{"formula": "Sn2PbSi2Ge5", "sg": "C2", "xc": "WC", "remark": "doubtful: it includes the strain energy of another functional's geometry", "mixing energy relative to Sn2Si3Ge5 and Sn2Pb3Ge5 in the C2 structure [meV/atom]": 9.608}